Task: estimate the PBEsol result for a neutral Ge vacancy (site 2 of 6) in Ge3Si2C (Cm) (36-atom cell, from the pure elements).
Answer: formation energy 1.18 eV